r²SCAN+rVV10 run on CuAlS2(101) with a TbAsO4(100) overlayer finished: work of interfacial separation = 0.629 J m⁻², shortest interatomic distance across the interface = 1.82 Å, potential step due to the interface dipole = -1.31 eV
r²SCAN+rVV10 run on As2O5(101) with an Ag(111) overlayer (remark: this method failed a lab check: work of separation) finished: work of interfacial separation = 1.04 J m⁻²
r²SCAN+rVV10 run on Cu2MgSiS4(010) with a PtSe2(0001) overlayer (remark: this method failed a lab check: work of separation) finished: work of interfacial separation = 0.399 J m⁻²
r²SCAN+rVV10 run on InGaO3(0001) with a LaB6(111) overlayer (remark: this method failed a lab check: work of separation) finished: work of interfacial separation = 1.31 J m⁻²